Relaxed structures from a DFT study of interstitial As in Bi3SbTe6 (R-3m)

They can include metastable forms and reference structures, such as a clean host or a free molecule. Learned potentials proposed many of the starting structures, and made any amorphous part.

A periodic cell (AsBi18Sb6Te36, charge +3), relaxed in DD-RSH-CAM:
61
Lattice="-4.3691 -2.5225 -10.4233 8.7383 5.045 -10.4233 0 -15.1351 0" pbc="T T T"
Bi 4.469 -0.097 -18.851
Sb 4.318 -7.566 -18.712
Te 2.088 1.204 -17.255
Te 4.332 -10.028 -17.045
Te 2.223 -6.314 -17.045
Te 4.385 -2.558 -17.049
As 0.007 -15.124 -15.64
Te 4.405 2.542 -14.271
Te 2.259 -8.805 -14.233
Te 6.52 -8.767 -14.229
Te 0.023 -5.076 -14.222
Te 4.357 -5.082 -14.229
Te 6.61 -1.207 -14.233
Te -0.075 -12.77 -14.011
Te 2.011 -1.246 -14.011
Sb 4.396 -7.522 -12.559
Bi 2.283 -11.329 -12.469
Bi 0.051 -7.609 -12.517
Bi 6.544 -3.719 -12.518
Bi 4.436 0.072 -12.469
Bi 6.589 3.803 -12.525
Bi -2.269 -11.317 -12.406
Bi -2.151 -3.912 -12.423
Bi 2.173 -3.871 -12.407
Sb -0.052 -0.03 -12.102
Te 4.38 -10.045 -10.517
Te 6.598 1.247 -10.516
Te 0.017 -10.117 -10.425
Te -2.167 -6.336 -10.424
Te 2.185 -6.306 -10.425
Te 6.537 -6.276 -10.424
Te 4.354 -2.494 -10.424
Te 2.186 1.262 -10.425
Te -2.227 -13.859 -10.332
Te -0.01 -2.567 -10.332
Sb 4.42 2.55 -8.751
Bi -0.067 -12.686 -8.382
Bi 2.198 -8.74 -8.442
Bi 6.52 -8.695 -8.427
Bi 2.09 -1.282 -8.38
Bi 6.635 -1.294 -8.44
Bi -2.173 -8.893 -8.332
Sb -0.025 -5.09 -8.288
Bi 4.32 -5.002 -8.333
Bi -2.219 -1.281 -8.324
Te 2.36 -11.366 -6.837
Te 4.446 0.161 -6.837
Te -2.239 -11.406 -6.616
Te 0.013 -7.53 -6.62
Te 4.346 -7.534 -6.627
Te -2.15 -3.846 -6.62
Te 2.111 -3.805 -6.615
Te -0.034 -0.019 -6.579
Te -0.015 -10.056 -3.8
Te 2.147 -6.298 -3.803
Te 0.038 -2.583 -3.804
Te 2.282 1.319 -3.592
Sb 0.052 -5.046 -2.137
Bi -0.095 -12.52 -2.001
Te 0 -7.567 -0.001
Te 0 0 0

A periodic cell (AsBi18Sb6Te36, charge +2, net moment 1 μB), relaxed in DD-RSH-CAM:
61
Lattice="-4.3691 -2.5225 -10.4233 8.7383 5.045 -10.4233 0 -15.1351 0" pbc="T T T"
Bi 4.472 -0.037 -18.826
Sb 4.317 -7.543 -18.721
Te 2.137 1.232 -17.256
Te 4.384 -2.537 -17.05
Te 4.341 -10.015 -17.034
Te 2.225 -6.302 -17.046
Te 4.405 2.542 -14.283
Te 2.255 -8.789 -14.216
Te 6.505 -8.766 -14.239
Te 0.007 -5.068 -14.221
Te 4.347 -5.076 -14.227
Te 6.622 -1.22 -14.217
Te -0.071 -12.767 -14.02
Te 2.015 -1.243 -14.021
Sb 4.377 -7.509 -12.551
Bi 2.291 -11.32 -12.465
Bi 0.011 -7.586 -12.489
Bi 6.543 -3.765 -12.49
Bi 4.448 0.074 -12.466
Bi 6.592 3.804 -12.539
Bi -2.266 -11.337 -12.41
Bi -2.203 -3.89 -12.448
Bi 2.157 -3.859 -12.412
Sb -0.059 -0.034 -12.122
Te 4.392 -10.049 -10.518
Te 6.6 1.26 -10.517
Te 0.018 -10.121 -10.425
Te -2.154 -6.359 -10.425
Te 2.186 -6.305 -10.425
Te 6.525 -6.254 -10.424
Te 4.352 -2.491 -10.424
Te 2.185 1.261 -10.425
Te -2.23 -13.871 -10.331
Te -0.021 -2.562 -10.332
Sb 4.431 2.556 -8.728
Bi -0.079 -12.688 -8.384
Bi -2.173 -8.846 -8.359
Bi 2.215 -8.749 -8.439
Bi 6.575 -8.722 -8.401
Bi 4.361 -5.025 -8.36
Bi 2.082 -1.291 -8.383
Bi 6.635 -1.274 -8.437
Sb -0.006 -5.101 -8.297
Bi -2.22 -1.282 -8.31
Te 2.354 -11.367 -6.829
Te 4.441 0.156 -6.828
Te -2.252 -11.392 -6.633
Te 0.025 -7.535 -6.623
Te 4.364 -7.544 -6.628
Te -2.135 -3.846 -6.61
Te 2.117 -3.823 -6.633
Te -0.034 -0.019 -6.567
As 4.364 -12.606 -5.214
Te -0.014 -10.074 -3.799
Te 2.145 -6.309 -3.802
Te 0.031 -2.597 -3.815
Te 2.233 1.291 -3.594
Sb 0.053 -5.068 -2.128
Bi -0.101 -12.575 -2.025
Te 0 -7.567 -0.001
Te 0.001 0 -0.001

A periodic cell (AsBi18Sb6Te36, charge +1), relaxed in DD-RSH-CAM:
61
Lattice="-4.3691 -2.5225 -10.4233 8.7383 5.045 -10.4233 0 -15.1351 0" pbc="T T T"
Te 4.367 -5.042 -20.83
Bi 4.229 -0.06 -18.89
Sb 4.408 -7.563 -18.821
Te 2.073 -13.906 -17.111
Te 4.389 -10.002 -17.097
Te 2.286 -6.35 -17.109
Te 4.315 -2.496 -17.026
Te 5.939 1.467 -16.839
Te 6.607 -8.83 -14.311
Te 0.029 -5.042 -14.266
Te -0.002 -12.646 -14.191
Te 2.215 -8.779 -14.195
Te 4.407 -5.109 -14.245
Te 2.142 -1.21 -14.222
Te 4.264 -12.53 -14.116
Te 6.576 -1.191 -14.068
Sb 4.439 -7.559 -12.558
Sb 0.018 -15.08 -12.514
Bi -2.197 -11.343 -12.475
Bi 6.561 -11.296 -12.481
Bi 0.02 -7.524 -12.485
Bi -2.119 -3.766 -12.476
Bi 2.219 -3.783 -12.52
Bi 6.595 -3.823 -12.486
Bi 2.152 -11.283 -12.409
Bi 4.292 0.043 -12.437
Te 2.392 -6.38 -10.595
Te 6.661 -6.369 -10.502
Te -2.165 -13.896 -10.438
Te 2.132 -13.842 -10.415
Te -0.068 -10.055 -10.381
Te 4.363 -10.071 -10.397
Te -2.142 -6.247 -10.366
Te -4.345 -2.525 -10.448
Te 0.026 -2.508 -10.435
Te 4.388 -2.519 -10.448
Te 6.495 1.273 -10.415
Sb 0.321 -4.981 -8.641
Bi 4.554 -5.09 -8.496
Bi -2.198 -16.347 -8.382
Bi -0.033 -12.621 -8.362
Sb 4.319 -12.604 -8.366
Bi 2.259 -8.851 -8.445
Bi -2.26 -8.799 -8.384
Bi 6.557 -8.829 -8.381
Bi 6.556 -1.255 -8.378
Bi 2.215 -1.191 -8.402
Te 2.407 -3.818 -6.821
Te 2.214 -11.35 -6.655
Te 4.397 -7.554 -6.656
Te -0.008 -7.513 -6.67
Te 4.379 0.083 -6.653
Te -2.249 -11.368 -6.646
Te 0.002 -0.009 -6.596
As -0.517 -4.813 -6.078
Te 0.035 -10.08 -3.87
Te 2.306 1.272 -3.806
Te 2.09 -6.255 -3.707
Te -0.036 -2.597 -3.719
Bi 0.054 -12.606 -2.146
Sb 0.011 -5.022 -1.939

A periodic cell (AsBi18Sb6Te36, net moment 1 μB), relaxed in DD-RSH-CAM:
61
Lattice="-4.3691 -2.5225 -10.4233 8.7383 5.045 -10.4233 0 -15.1351 0" pbc="T T T"
Te 4.351 2.423 -20.822
Sb 4.281 -7.676 -18.818
Bi 4.382 -0.087 -18.813
Te 4.316 -10.112 -17.064
Te 2.229 -6.391 -17.069
Te 2.136 1.145 -17.084
Te 4.405 -2.596 -17.008
Te -0.008 -12.668 -14.272
Te 4.394 2.457 -14.295
Te 6.502 -8.853 -14.199
Te 2.244 -8.817 -14.234
Te 4.357 -5.16 -14.196
Te 0.016 -5.076 -14.25
Te 2.134 -1.244 -14.208
Te 6.53 -1.303 -14.015
Bi 2.228 -11.383 -12.558
Sb 0 -15.12 -12.542
Bi -2.171 -11.408 -12.472
Sb 4.386 -7.632 -12.486
Bi -2.159 -3.837 -12.49
Bi 2.178 -3.815 -12.493
Bi 6.55 3.726 -12.506
Bi 0.072 -7.586 -12.443
Bi 6.503 -3.879 -12.368
Bi 4.329 -0.004 -12.419
Te 4.423 -10.182 -10.529
Te 0.002 -10.149 -10.499
Te 0 -2.41 -10.53
Te -2.2 -13.875 -10.441
Te 2.14 -13.83 -10.446
Te -2.12 -6.355 -10.386
Te 6.493 -6.424 -10.42
Te 2.206 -6.322 -10.429
Te 8.694 -2.626 -10.433
Te 4.341 -2.539 -10.381
Te 6.593 1.196 -10.422
Sb 0.059 -4.841 -8.614
Bi -2.234 -16.372 -8.403
Bi -0.032 -12.695 -8.404
Bi -2.25 -9.005 -8.399
Bi 2.192 -8.97 -8.446
Bi 6.479 -8.92 -8.36
Bi 6.582 -1.309 -8.363
Bi 2.175 -1.198 -8.397
Sb 4.4 2.443 -8.425
Bi 4.343 -5.104 -8.35
Te -2.103 -3.758 -6.784
Te -2.348 -11.543 -6.715
Te 2.313 -11.487 -6.736
As 0.019 -8.925 -6.663
Te 2.156 -3.702 -6.733
Te 4.382 0.05 -6.661
Te -0.037 -15.152 -6.601
Te 4.308 -7.635 -6.591
Te -0.055 -6.448 -6.184
Te 0.03 -2.686 -3.753
Te 2.215 1.243 -3.762
Te -0.062 -10.191 -3.698
Te 2.188 -6.289 -3.678
Bi -0.003 -12.673 -1.993
Sb 0.024 -5.086 -1.973

A periodic cell (AsBi18Sb6Te36, charge -1), relaxed in DD-RSH-CAM:
61
Lattice="-4.3691 -2.5225 -10.4233 8.7383 5.045 -10.4233 0 -15.1351 0" pbc="T T T"
Sb 4.387 -7.456 -18.877
Bi 4.516 0.086 -18.864
Te 4.456 -9.857 -17.192
Te 2.256 -6.325 -17.075
As 3.446 1.976 -17.126
Te 4.343 -2.401 -17.018
Te 1.258 -14.345 -16.612
Te 0.092 -5.062 -14.311
Te 2.317 -8.827 -14.214
Te 6.533 -8.797 -14.234
Te 4.393 -5.104 -14.211
Te 6.621 -1.15 -14.217
Te -0.054 -12.607 -14.051
Te 2.158 -1.291 -14.086
Te 4.417 2.551 -14.049
Bi -2.098 -3.777 -12.57
Sb 4.442 -7.557 -12.521
Bi 0.049 -7.535 -12.515
Bi 6.606 -3.76 -12.512
Sb -0.001 -15.133 -12.444
Bi -2.198 -11.283 -12.41
Bi 2.24 -11.296 -12.375
Bi 2.238 -3.811 -12.427
Bi 4.437 0.016 -12.388
Bi 6.629 3.825 -12.41
Te -2.069 -6.303 -10.559
Te 6.613 -6.212 -10.553
Te -2.235 -13.852 -10.469
Te -0.004 -2.578 -10.471
Te -4.243 -2.454 -10.528
Te 2.084 1.202 -10.48
Te -0.024 -10.058 -10.383
Te 4.428 -10.099 -10.385
Te 2.274 -6.384 -10.444
Te 4.383 -2.559 -10.386
Te 8.706 -2.402 -10.437
Te 6.572 1.311 -10.389
Sb 0.106 -5.082 -8.46
Sb 4.208 2.427 -8.497
Bi -0.081 -12.61 -8.396
Bi 2.226 -8.836 -8.361
Bi 6.718 -8.752 -8.435
Bi -2.226 -8.739 -8.369
Bi 4.428 -5.128 -8.369
Bi 2.146 -1.336 -8.393
Bi -2.104 -1.221 -8.43
Bi 6.564 -1.224 -8.355
Te -1.944 -3.835 -6.769
Te 2.116 -11.426 -6.728
Te -2.264 -11.313 -6.683
Te 0.021 -7.493 -6.657
Te 2.178 -3.878 -6.683
Te 4.272 -0.023 -6.723
Te 0.006 -15.129 -6.6
Te 4.468 -7.648 -6.602
Te 2.25 -13.831 -3.855
Te 0.035 -10.005 -3.884
Te 2.146 -6.255 -3.789
Te 0.019 -2.558 -3.81
Bi 0.044 -12.543 -2.144
Sb 0.046 -4.99 -2.1

A periodic cell (AsBi18Sb6Te36, charge -3), relaxed in DD-RSH-CAM:
61
Lattice="-4.3691 -2.5225 -10.4233 8.7383 5.045 -10.4233 0 -15.1351 0" pbc="T T T"
Sb 4.287 -7.564 -18.883
Bi 4.422 0.014 -18.879
Te 4.368 -10.037 -17.222
Te 2.236 -6.332 -17.213
Te 2.451 -13.702 -17.063
Te 4.315 -2.455 -17.076
Te -0.055 -12.691 -14.256
Te 2.288 -8.768 -14.298
Te 6.477 -8.741 -14.288
Te 6.617 -1.218 -14.268
Te 4.442 2.553 -14.337
Te 4.357 -5.117 -14.199
Te 2.146 -1.321 -14.19
Te 0.023 -5.34 -13.984
Bi 2.232 -11.347 -12.621
Bi 4.393 0.029 -12.577
Bi 6.628 3.789 -12.584
Sb -0.042 -15.107 -12.522
Bi -2.27 -11.308 -12.504
Sb 4.385 -7.681 -12.464
Bi 6.538 -3.744 -12.512
Bi 0.023 -7.798 -12.398
Bi 2.23 -3.852 -12.42
Bi -2.114 -3.807 -12.429
Te 1.95 -13.897 -10.818
Te 6.824 1.244 -10.779
Te 4.394 -10.148 -10.557
Te -2.193 -13.907 -10.511
Te -2.163 -6.411 -10.485
Te 6.542 -6.288 -10.507
Te 0.045 -2.525 -10.451
Te 4.363 -2.471 -10.454
Te 8.695 -2.489 -10.493
Te -0.031 -10.267 -10.352
Te 2.213 -6.381 -10.447
As 4.378 1.347 -8.818
Bi 6.519 -8.807 -8.498
Bi -2.115 -1.25 -8.487
Bi 2.175 -8.875 -8.419
Bi -2.283 -8.849 -8.446
Bi 4.365 -5.054 -8.39
Sb 0.068 -5.044 -8.438
Bi 2.464 -0.825 -8.357
Bi -0.097 -12.664 -8.336
Bi 6.253 -0.857 -8.335
Te -0.009 -7.553 -6.756
Te -2.08 -3.828 -6.755
Te 2.119 -3.836 -6.765
Te -2.311 -11.421 -6.686
Te 4.383 -7.607 -6.66
Te 0 -0.051 -6.6
Te 1.924 -11.276 -6.518
Sb 4.386 2.154 -6.356
Te 4.329 -0.832 -5.984
Te -0.074 -10.034 -3.86
Te 2.315 -6.398 -3.923
Te 0.107 -2.612 -3.877
Te 2.026 1.113 -3.884
Bi -0.014 -12.575 -2.157
Sb 0.077 -5.011 -2.142
Te 0.023 -15.117 -0.067

A periodic cell (AsBi18Sb6Te36, charge +5), relaxed in DD-RSH-CAM:
61
Lattice="-4.3691 -2.5225 -10.4233 8.7383 5.045 -10.4233 0 -15.1351 0" pbc="T T T"
Bi 4.499 -0.107 -18.855
Sb 4.331 -7.543 -18.687
Te 2.037 1.175 -17.304
Te 4.323 -10.017 -17.057
Te 2.24 -6.319 -17.028
Te 4.395 -2.56 -17.029
As 0.003 -15.127 -15.637
Te 2.244 -8.793 -14.272
Te 6.613 -1.226 -14.274
Te 4.4 2.539 -14.253
Te 6.515 -8.753 -14.216
Te 0.02 -5.088 -14.239
Te 4.355 -5.1 -14.246
Te -0.085 -12.787 -14.012
Te 1.993 -1.246 -14.013
Sb 4.368 -7.524 -12.583
Bi 2.269 -11.312 -12.492
Bi 0.05 -7.616 -12.532
Bi 6.537 -3.716 -12.535
Bi 4.443 0.052 -12.493
Bi 6.593 3.806 -12.515
Bi -2.282 -11.315 -12.417
Bi -2.156 -3.949 -12.416
Bi 2.169 -3.884 -12.418
Sb -0.04 -0.024 -12.073
Te 4.385 -10.078 -10.503
Te 6.572 1.269 -10.502
Te 0.011 -10.108 -10.425
Te -2.176 -6.323 -10.425
Te 2.184 -6.305 -10.425
Te 6.544 -6.289 -10.426
Te 4.36 -2.503 -10.424
Te 2.188 1.264 -10.424
Te -2.198 -13.882 -10.348
Te -0.015 -2.531 -10.348
Sb 4.412 2.547 -8.777
Bi -0.076 -12.666 -8.358
Bi 2.204 -8.727 -8.431
Bi 6.527 -8.663 -8.433
Bi 2.103 -1.299 -8.358
Bi 6.65 -1.295 -8.43
Bi -2.168 -8.896 -8.316
Sb 0.001 -5.091 -8.262
Bi 4.32 -4.995 -8.318
Bi -2.224 -1.284 -8.335
Te 2.381 -11.367 -6.838
Te 4.456 0.18 -6.838
Te -2.244 -11.386 -6.577
Te 0.017 -7.514 -6.603
Te 4.35 -7.522 -6.608
Te -2.145 -3.858 -6.632
Te 2.126 -3.818 -6.578
Te -0.029 -0.017 -6.598
Te -0.024 -10.052 -3.819
Te 2.129 -6.292 -3.819
Te 0.046 -2.595 -3.791
Te 2.339 1.35 -3.541
Sb 0.037 -5.068 -2.16
Bi -0.127 -12.507 -1.995
Te 0 -7.568 -0.001
Te 0 0 0

A periodic cell (AsBi18Sb6Te36, charge -2, net moment 1 μB), relaxed in DD-RSH-CAM:
61
Lattice="-4.3691 -2.5225 -10.4233 8.7383 5.045 -10.4233 0 -15.1351 0" pbc="T T T"
Sb 4.32 -7.578 -18.897
Bi 4.411 0 -18.893
Te 4.367 -10.029 -17.21
Te 2.255 -6.384 -17.207
Te 2.47 -13.673 -17.059
Te 4.348 -2.468 -17.069
Te 2.282 -8.794 -14.263
Te 6.477 -8.748 -14.277
Te 6.615 -1.209 -14.265
Te 4.444 2.555 -14.315
Te -0.053 -12.681 -14.239
Te 4.364 -5.114 -14.213
Te 2.149 -1.288 -14.189
Te 0.017 -5.246 -14.086
Bi 2.232 -11.367 -12.583
Bi 4.4 0.035 -12.568
Bi 6.62 3.79 -12.559
Sb -0.003 -15.082 -12.48
Bi -2.258 -11.309 -12.526
Bi 0.01 -7.755 -12.451
Sb 4.384 -7.666 -12.462
Bi -2.138 -3.789 -12.469
Bi 2.237 -3.833 -12.455
Bi 6.542 -3.751 -12.53
Te 2.011 -13.914 -10.732
Te 6.75 1.266 -10.71
Te -2.188 -13.899 -10.509
Te 4.393 -10.13 -10.544
Te -2.175 -6.377 -10.502
Te 2.197 -6.353 -10.476
Te 6.548 -6.282 -10.51
Te 8.69 -2.483 -10.482
Te -0.025 -10.213 -10.409
Te 0.05 -2.514 -10.44
Te 4.36 -2.482 -10.445
As 4.381 1.071 -8.619
Bi 2.184 -8.842 -8.452
Bi 6.516 -8.786 -8.503
Sb 0.027 -5.058 -8.458
Bi -2.137 -1.253 -8.474
Bi -0.076 -12.664 -8.391
Bi -2.26 -8.839 -8.446
Bi 4.369 -5.08 -8.428
Bi 6.415 -1.06 -8.355
Bi 2.295 -1.085 -8.344
Te -0.007 -7.534 -6.757
Te 2.104 -3.883 -6.758
Te -2.093 -3.831 -6.755
Te -2.286 -11.407 -6.714
Te 4.371 -7.599 -6.661
Te 1.923 -11.236 -6.557
Te -0.016 -0.022 -6.601
Sb 4.4 2.283 -6.32
Te 4.342 -0.777 -6.055
Te -0.064 -10.03 -3.88
Te 2.257 -6.36 -3.91
Te 0.086 -2.592 -3.861
Te 2.065 1.163 -3.879
Bi -0.01 -12.574 -2.173
Sb 0.028 -4.983 -2.114
Te 0.023 -15.109 -0.066

A periodic cell (AsBi18Sb6Te36, charge -1), relaxed in HSE06:
61
Lattice="-4.3691 -2.5225 -10.4233 8.7383 5.045 -10.4233 0 -15.1351 0" pbc="T T T"
Sb 4.273 -7.662 -18.85
Bi 4.392 -0.072 -18.822
Te 4.311 -10.082 -17.109
Te 2.238 -6.378 -17.113
Te 4.44 -2.584 -17.052
Te 2.13 1.16 -17.126
Te 4.397 2.462 -14.252
Te -0.01 -12.665 -14.242
Te 2.238 -8.819 -14.21
Te 6.485 -8.838 -14.179
Te 4.346 -5.154 -14.181
Te 0.017 -5.063 -14.19
Te 2.133 -1.243 -14.161
Te 6.529 -1.255 -14.013
Bi 2.222 -11.395 -12.568
Sb 0.009 -15.122 -12.497
Bi -2.168 -11.384 -12.472
Sb 4.363 -7.612 -12.514
Bi -2.156 -3.826 -12.465
Bi 2.183 -3.824 -12.471
Bi 6.552 3.75 -12.489
Bi 0.056 -7.596 -12.408
Bi 6.525 -3.844 -12.364
Bi 4.342 -0.017 -12.402
Te -2.201 -13.844 -10.465
Te 2.139 -13.818 -10.457
Te -0.002 -10.163 -10.515
Te 4.437 -10.182 -10.548
Te 8.678 -2.627 -10.492
Te 0.005 -2.393 -10.523
Te 6.476 -6.403 -10.439
Te -2.116 -6.34 -10.389
Te 2.198 -6.305 -10.387
Te 4.344 -2.518 -10.376
Te 6.631 1.206 -10.435
Te 8.724 4.966 -10.413
Sb 0.021 -4.854 -8.547
Bi -2.238 -16.357 -8.413
Bi -0.021 -12.711 -8.428
Bi -2.18 -9.022 -8.415
Bi 2.191 -8.996 -8.448
Bi 6.478 -8.897 -8.389
Bi 4.329 -5.097 -8.381
Bi 6.617 -1.296 -8.368
Bi 2.192 -1.197 -8.404
Sb 4.416 2.437 -8.435
Te -2.361 -11.551 -6.766
Te 2.345 -11.511 -6.779
Te -2.121 -3.702 -6.796
Te 2.155 -3.688 -6.764
As 0.027 -8.944 -6.733
Te 4.403 0.06 -6.691
Te -0.041 -15.151 -6.637
Te 4.301 -7.628 -6.642
Te -0.056 -6.471 -6.22
Te -0.072 -10.172 -3.673
Te 0.045 -2.665 -3.736
Te 2.22 1.263 -3.723
Te 2.227 -6.249 -3.637
Bi -0.015 -12.637 -1.993
Sb 0.035 -5.07 -1.984

A periodic cell (AsBi18Sb6Te36, charge -1), relaxed in DD-RSH-CAM:
61
Lattice="-4.3691 -2.5225 -10.4233 8.7383 5.045 -10.4233 0 -15.1351 0" pbc="T T T"
Sb 4.273 -7.666 -18.844
Bi 4.395 -0.073 -18.808
Te 4.316 -10.089 -17.078
Te 2.238 -6.374 -17.078
Te 2.135 1.158 -17.096
Te 4.433 -2.583 -17.011
Te -0.011 -12.667 -14.269
Te 4.399 2.46 -14.287
Te 2.237 -8.822 -14.239
Te 6.49 -8.843 -14.209
Te 4.347 -5.155 -14.214
Te 0.02 -5.063 -14.227
Te 2.134 -1.239 -14.191
Te 6.527 -1.263 -14.044
Bi 2.225 -11.394 -12.575
Sb 0.007 -15.12 -12.508
Bi -2.171 -11.381 -12.482
Sb 4.369 -7.617 -12.517
Bi -2.154 -3.822 -12.477
Bi 2.187 -3.818 -12.485
Bi 6.558 3.746 -12.505
Bi 0.066 -7.589 -12.422
Bi 6.515 -3.846 -12.375
Bi 4.344 -0.015 -12.413
Te -2.202 -13.848 -10.457
Te 2.14 -13.821 -10.454
Te 0.002 -10.158 -10.512
Te 4.434 -10.182 -10.547
Te 8.679 -2.625 -10.487
Te 0.008 -2.396 -10.523
Te 6.478 -6.407 -10.437
Te -2.115 -6.341 -10.392
Te 2.208 -6.303 -10.395
Te 4.34 -2.515 -10.371
Te 6.627 1.205 -10.432
Te 8.724 4.961 -10.411
Sb 0.024 -4.856 -8.564
Bi 2.204 -8.986 -8.45
Bi -2.234 -16.358 -8.398
Bi -0.019 -12.701 -8.415
Bi -2.194 -9.011 -8.407
Bi 6.484 -8.898 -8.373
Bi 4.335 -5.092 -8.364
Bi 6.608 -1.294 -8.352
Bi 2.188 -1.196 -8.385
Sb 4.417 2.437 -8.431
Te 2.349 -11.503 -6.756
Te -2.112 -3.713 -6.773
Te -2.363 -11.55 -6.742
As 0.029 -8.96 -6.724
Te 2.152 -3.695 -6.739
Te 4.4 0.063 -6.659
Te -0.044 -15.146 -6.599
Te 4.308 -7.627 -6.608
Te -0.054 -6.477 -6.212
Te 0.043 -2.668 -3.762
Te 2.218 1.265 -3.754
Te -0.077 -10.173 -3.697
Te 2.226 -6.252 -3.661
Bi -0.014 -12.646 -1.996
Sb 0.036 -5.077 -1.989

A periodic cell (AsBi18Sb6Te36, charge -1), relaxed in r2SCAN+rVV10:
61
Lattice="-4.3691 -2.5225 -10.4233 8.7383 5.045 -10.4233 0 -15.1351 0" pbc="T T T"
Sb 4.275 -7.668 -18.85
Bi 4.398 -0.07 -18.808
Te 4.315 -10.096 -17.079
Te 2.234 -6.369 -17.078
Te 2.143 1.165 -17.096
Te 4.44 -2.584 -17.01
Te -0.017 -12.659 -14.272
Te 4.399 2.46 -14.287
Te 2.231 -8.828 -14.236
Te 6.492 -8.85 -14.208
Te 4.35 -5.151 -14.214
Te 0.021 -5.066 -14.23
Te 2.138 -1.245 -14.192
Te 6.516 -1.262 -14.05
Bi 2.22 -11.396 -12.571
Sb 0.004 -15.117 -12.504
Bi -2.172 -11.384 -12.482
Sb 4.37 -7.618 -12.509
Bi -2.156 -3.824 -12.475
Bi 2.188 -3.818 -12.482
Bi 6.56 3.74 -12.503
Bi 0.07 -7.59 -12.416
Bi 6.514 -3.848 -12.382
Bi 4.341 -0.011 -12.406
Te -2.205 -13.849 -10.456
Te 2.142 -13.822 -10.451
Te 0.004 -10.162 -10.514
Te 4.432 -10.185 -10.545
Te 8.679 -2.626 -10.49
Te 0.008 -2.396 -10.523
Te 6.476 -6.404 -10.439
Te -2.112 -6.342 -10.386
Te 2.204 -6.307 -10.388
Te 4.342 -2.518 -10.375
Te 6.627 1.205 -10.433
Te 8.725 4.962 -10.408
Sb 0.026 -4.854 -8.56
Bi 2.205 -8.986 -8.457
Bi -2.235 -16.355 -8.407
Bi -0.019 -12.698 -8.412
Bi -2.196 -9.008 -8.417
Bi 6.482 -8.894 -8.379
Bi 4.338 -5.091 -8.365
Bi 6.612 -1.293 -8.355
Bi 2.193 -1.192 -8.391
Sb 4.418 2.436 -8.435
Te 2.346 -11.506 -6.75
Te -2.124 -3.706 -6.766
Te -2.366 -11.547 -6.738
As 0.028 -8.951 -6.735
Te 2.168 -3.689 -6.735
Te 4.406 0.056 -6.656
Te -0.04 -15.149 -6.601
Te 4.299 -7.627 -6.607
Te -0.05 -6.478 -6.212
Te 0.039 -2.661 -3.767
Te 2.212 1.26 -3.757
Te -0.071 -10.178 -3.707
Te 2.236 -6.257 -3.662
Bi -0.018 -12.648 -1.992
Sb 0.036 -5.077 -1.988

A periodic cell (AsBi18Sb6Te36, atomic moments summing to 0.6 μB), relaxed in r2SCAN+rVV10:
61
Lattice="-4.3691 -2.5225 -10.4233 8.7383 5.045 -10.4233 0 -15.1351 0" pbc="T T T"
Sb 4.315 -7.499 -18.852
Bi 4.187 0.035 -18.827
Te 4.314 -9.905 -17.152
Te 1.935 -13.921 -17.135
Te 2.235 -6.315 -17.082
As 5.391 1.956 -17.093
Te 4.328 -2.45 -17.009
Te 6.499 -8.81 -14.273
Te -0.051 -12.646 -14.203
Te 2.183 -8.794 -14.187
Te 4.354 -5.095 -14.212
Te -0.018 -5.017 -14.248
Te 2.08 -1.213 -14.198
Te 4.252 -12.618 -14.125
Te 6.498 -1.268 -14.022
Sb -0.049 -15.09 -12.481
Bi -2.235 -11.323 -12.504
Bi 6.513 -11.311 -12.471
Sb 4.381 -7.574 -12.536
Bi -0.039 -7.525 -12.488
Bi 2.156 -3.771 -12.491
Bi 2.126 -11.327 -12.415
Bi 6.524 -3.82 -12.416
Bi -2.167 -3.712 -12.44
Bi 4.258 0.001 -12.367
Te -2.239 -13.786 -10.526
Te 8.688 -10.054 -10.498
Te 2.284 -6.361 -10.53
Te 2.052 -13.87 -10.418
Te -0.095 -10.056 -10.401
Te 4.361 -10.102 -10.441
Te 6.57 -6.367 -10.446
Te -2.197 -6.223 -10.386
Te -0.005 -2.498 -10.423
Te 4.341 -2.537 -10.382
Te 8.702 -2.456 -10.423
Te 6.444 1.273 -10.435
Sb 0.206 -5.096 -8.61
Bi -2.303 -16.318 -8.449
Bi -0.114 -12.629 -8.361
Sb 4.232 -12.635 -8.4
Bi 2.181 -8.883 -8.407
Bi -2.246 -8.772 -8.39
Bi 6.471 -8.815 -8.402
Bi 4.426 -5.082 -8.402
Bi 2.128 -1.253 -8.352
Bi 6.526 -1.213 -8.363
Te 0.067 -7.522 -6.771
Te -2.309 -11.334 -6.661
Te 2.253 -3.843 -6.729
Te -0.089 -15.162 -6.593
Te 2.14 -11.384 -6.641
Te 4.335 -7.585 -6.599
Te 4.321 0.079 -6.642
Te -1.245 -4.387 -6.184
Te -0.046 -10.034 -3.87
Te 2.221 -13.829 -3.81
Te 2.055 -6.204 -3.761
Te 0.018 -2.523 -3.681
Bi -0.012 -12.564 -2.134
Sb -0.026 -5.004 -1.975
